dissociative ionization of gas-phase HfH3Cl by electron impact to give HfH3⁺ + Cl + 2e⁻
functional: r²SCAN-D4//ωB97X-D3(BJ)
remark: not checked against measurements
thermochemical threshold energy at 0 K: 13.06 eV

low-density a-InGaZnO4 model with ρ = 5.53 g·cm⁻³, O atom (bonded to 2 In, 1 Ga and 1 Zn; 3.07 Å from the defect) at an O vacancy (charge 0; the missing O was bonded to 2 In and 2 Zn; nearest metals In at 1.6 Å, In at 1.9 Å, Zn at 2.4 Å, Zn at 3.1 Å and Ga at 3.6 Å)
functional: HSE06 on r²SCAN geometries
remark: such values missed their lab check; a learned potential made the glass
quadrupole coupling C_Q of ¹⁷O: 4.14 MHz

gas-phase dissociation EtCp⁻ → C5H4 (SMILES [C]1C=CC=C1) + C2H5⁻, parent molecule: ethylcyclopentadienyl radical
functional: ωB97M-V//ωB97X-D3(BJ)
remark: not checked against measurements
dissociation energy at 0 K: 6.36 eV

Y-doped wurtzite Al0.67Sc0.33N with Y on 4.17% of cation sites, σ = 0, single SQS configuration, Al30Sc16Y2N48
functional: LDA
remark: the same calculation in r2SCAN+rVV10 missed its lab check
optical permittivity perpendicular to c: 5.51
optical permittivity along c: 5.79

fcc iridium (Fm-3m, #225), substitutional W dopant
functional: PBEsol
remark: this method missed its lab check
isotropic principal value of the elastic dipole (positive if it expands the crystal): 3.2 eV

gaseous CHFBr2⁺, doublet, rearranged, cation of: dibromofluoromethane
functional: ωB97X-D3(BJ)
zero-point energy: 0.558 eV
lowest harmonic wavenumber: 196 cm-1
highest harmonic wavenumber: 3193 cm-1

baddeleyite-type hafnium(IV) oxide, Br on the O site, O sublattice position coordinated by 3 Hf atoms, mean separation 2.08 Å, total spin magnetization 1 μB (charge state +2), 0 μB (charge state +1)
functional: DD-r²SCAN
remark: it has rearranged away from the named sites; one charge is never the lowest (negative U); such values missed their lab check
vertical emission energy if radiative (electron capture at charge +2): 4.04 eV

CoBr2 + O channel of gas-phase CoOBr2 dissociation
functional: PBE0-D3(BJ)//ωB97X-D3(BJ)
remark: not checked against measurements
bond dissociation energy at 0 K: 1.76 eV

B4 zinc monoxide, Mg on the Zn site next to a H interstitial, charge +1, atom: O with 1 H at 0.97 Å, 1 Mg at 2.00 Å and 2 Zn at 2.06 to 2.07 Å, 1.0 Å from the defect
functional: r2SCAN
Bader charge of O (ground state): -1.33 e
change in the Bader charge of O (from the perfect crystal): -0.06 e

amorphous Al2O3 with 7.2 OH/nm², reaction Mo(CO)6 → Mo(CO)5* + CO at a full inhibitor layer of acetylacetone (enol) (bound by Hacac + OH* → C5H7O2* + H2O; 3.6 per nm²), 1.11 nm² supercell, gas pressure 10 Pa
functional: transition-state theory on ωB97M-V//r²SCAN+rVV10
remark: not checked against measurements; a surface atom is drawn up, over an unknown barrier; an unconfirmed saddle; one patch of a glass that a learned potential made; the slab has a lower form; with estimated vibrations
log10 of the rate constant of the reaction from the adsorbed state in s⁻¹ (250 °C): -5.5

aqueous reaction Si(NH2)2F-NHSiH3 + OH⁻ (Si–N scission, SiN_x cluster model), 4 extra explicit H2O, [etchant] = 1 M, associative pathway
functional: r²SCAN-D4/SMD//B3LYP-D4
remark: this method missed its lab check; ωB97M-V's Si-N barriers are far below those from measured etch rates
Gibbs energy barrier at 25 °C (largest rise from the reactants or any minimum reached first): 47.4 kJ/mol
log10 of the Eyring rate per bond in s⁻¹ (25 °C, 1 mol/L of etchant): 4.5

electron-attachment-induced fragmentation of vapor-phase SiCl2(NH2) into SiCl(NH2)⁻ and neutral Cl
functional: r²SCAN-D4//ωB97X-D3(BJ)
remark: not checked against measurements
thermochemical threshold energy at 0 K: 2.68 eV